{"formula": "Al(C2H5)Cp adsorbed on Al/Ni-terminated NiAl(110)", "xc": "r2SCAN+rVV10//rev-vdW-DF2", "remark": "the same calculation in rev-vdW-DF2 missed its lab check", "E_f [reference phases: Al(s), CH4(g), H2(g)] [eV]": 6.68}
{"formula": "a-InGaZnO (In:Ga:Zn = 5:1:6) with one O atom replaced by F", "case": "at an O site originally bonded to Zn at 1.97 Å, In at 2.05 Å, In at 2.12 Å, Zn at 2.33 Å, Fermi level at the conduction band minimum, against ½F2 and ½O2", "xc": "DFT-HSE06", "remark": "a learned potential made the glass; not checked against measurements; one site in one model; includes a lasting rearrangement of the glass", "defect formation energy E^f[X^q] for q = -1 [eV]": 1.29}
{"formula": "CHOH adsorbed on Si-terminated tetragonal MoSi2(112)", "xc": "rev-vdW-DF2", "remark": "this method missed its lab check; the surface itself rearranges", "E_form (ref. CH4(g), H2O(g), H2(g)) [eV]": 1.35}
{"formula": "CH3CHCH adsorbed on N-terminated ε-TaN(10-11)", "xc": "r2SCAN+rVV10//rev-vdW-DF2", "remark": "the same calculation in rev-vdW-DF2 missed its lab check", "formation energy ΔEf with respect to gaseous CH4 and H2 [eV]": 1.20}
{"formula": "BBB on Al-terminated gamma-TiAl(110)", "xc": "RPBE//rev-vdW-DF2", "remark": "the same calculation in rev-vdW-DF2 missed its lab check", "formation energy ΔEf with respect to gaseous BH3 and H2 [eV]": -2.26}
{"formula": "MoCl2 surface species on a Mo3Si(110) slab with silicon termination", "xc": "rev-vdW-DF2", "remark": "this method missed its lab check", "E_f [reference phases: Mo(s), HCl(g), H2(g)] [eV]": -2.06}
{"formula": "AlHF(ads) on Ir(111)", "xc": "optB88-vdW//rev-vdW-DF2", "remark": "the same calculation in rev-vdW-DF2 missed its lab check; a bond is so stretched that an adsorbate may be little more than its pieces", "E_form (ref. Al(s), HF(g)) [eV]": -4.03}
{"formula": "CNH adsorbed on Al/Sc-terminated Al3Sc(111)", "xc": "rev-vdW-DF2", "remark": "this method missed its lab check", "E_form (ref. CH4(g), NH3(g), H2(g)) [eV]": 1.92}
{"formula": "one H2O molecule incorporated in a-InGaZnO4 (intact or as two OH groups)", "case": "at a site beside a void where it rests at charge 0 as two hydroxyls, with O bonded to Zn at 1.92 Å, In at 2.11 Å, Zn at 2.24 Å, and O bonded to Ga at 1.96 Å, Zn at 2.17 Å, Ga at 2.20 Å, Fermi level at the conduction band minimum, against water vapour", "xc": "DFT-HSE06", "remark": "a learned potential made the glass; not checked against measurements, and a related check on crystals missed; without dispersion; one site in one model", "defect formation energy E^f[X^q] for q = 0 [eV]": -0.86}
{"formula": "interstitial F in amorphous In-Ga-Zn oxide (In:Ga:Zn = 3:1:1)", "case": "at a site where it rests at charge -1 as a fluoride ion, with F bonded to In at 2.23 Å, In at 2.24 Å, Fermi level at the conduction band minimum, against ½F2", "xc": "HSE06 (relaxed in HSE06)", "remark": "a learned potential made the glass; not checked against measurements; one site in one model", "defect formation energy E^f[X^q] for q = -1 [eV]": -2.67}
{"formula": "NH(ads) on Rh(211)", "xc": "rev-vdW-DF2", "remark": "this method missed its lab check", "formation energy ΔEf with respect to gaseous NH3 and H2 [eV]": -0.24}
{"formula": "N(CH3)2 surface species on an Al3Ta(110) slab with aluminum termination", "xc": "RPBE//rev-vdW-DF2", "remark": "the same calculation in rev-vdW-DF2 missed its lab check", "E_form (ref. CH4(g), NH3(g), H2(g)) [eV]": 1.62}
{"formula": "Ni(CO)2 surface species on a NiSi2(111) slab with silicon termination", "xc": "rev-vdW-DF2", "remark": "this method missed its lab check", "ΔE_form (ref. Ni(s), CH4(g), H2O(g), H2(g)) [eV]": 2.98}
{"formula": "CCHC(C)CHCHCC adsorbed on Ru(0001) precovered with 3.9 O per nm²", "case": "1.02 nm² cell", "xc": "r2SCAN+rVV10//rev-vdW-DF2", "remark": "the same calculation in rev-vdW-DF2 missed its lab check on clean surfaces; the layer rearranges into a higher form than its reference, and a lower one may exist", "formation energy ΔEf with respect to gaseous CH4 and H2 [eV]": 10.78, "adsorption energy penalty vs. the clean surface (positive = weaker binding) [eV]": 1.65}
{"formula": "a-InGaZnO (In:Ga:Zn = 2:3:1) with one O atom replaced by N", "case": "at an O site originally bonded to Ga at 1.88 Å, Ga at 2.02 Å, Zn at 2.12 Å, In at 2.22 Å, Fermi level at the conduction band minimum, against ½N2 and ½O2", "xc": "DD-PBE0", "remark": "a learned potential made the glass; not checked against measurements, and a related check on crystals missed; one site in one model", "defect formation energy E^f[X^q] for q = +1 [eV]": 6.68, "defect formation energy E^f[X^q] for q = -1 [eV]": 3.15}
{"formula": "CH2C(O)O(ads) on Co(0001)", "xc": "r2SCAN+rVV10//rev-vdW-DF2", "remark": "the same calculation in rev-vdW-DF2 missed its lab check", "E_form (ref. CH4(g), H2O(g), H2(g)) [eV]": 2.38}